DFT results

With PBEsol on r²SCAN+rVV10 geometries, we obtain for an unsupported 4-cation-layer HfO2 (111) slab cleaved from the cubic Fm-3m phase (unpassivated, symmetry enforced) (remark: not checked against measurements; keeps its phase only while its symmetry is held) a surface energy σ (mean of both faces) of 1.04 J/m^2, an E_rel (reference: bulk monoclinic P21/c) of 561.0 meV per cation and an unsigned vacuum potential jump ΔV_vac between opposite faces of 0.00 eV. Calculations on a freestanding (111)-oriented monoclinic ZrO2 (P21/c) thin film with a thickness of 5 cation layers (pristine surfaces, ε_biaxial = +3%) with r²SCAN+rVV10 (remark: not checked against measurements) yield a surface energy σ (mean of both faces, relative to the equally strained crystal) of 1.64 J/m^2, a total energy minus that of the strain-free bulk P21/c structure of 593.8 meV per cation, an E_bulk(parent crystal, same strain) − E_bulk(monoclinic P21/c, unstrained) of 56.5 meV per cation and an unsigned vacuum potential jump ΔV_vac between opposite faces of 0.00 eV. Calculations on a free-standing (010) film of 6 cation layers cut from monoclinic (P21/c) Hf0.5Zr0.5O2 (Hf and Zr in alternate planes, with 2 HCl taken up on each face per 27 Å² cell) with r²SCAN on r²SCAN+rVV10 geometries (remark: not checked against measurements) yield a surface energy σ (mean of both faces, relative to the crystal and free HCl at 0 K) of -0.10 J/m^2, an E − E_ref (ref.: bulk monoclinic P21/c with isolated HCl at 0 K) of -28.5 meV per cation and an average adsorption energy E_ads per HCl molecule, referenced to the clean slab (negative if favourable) of -1.300 eV.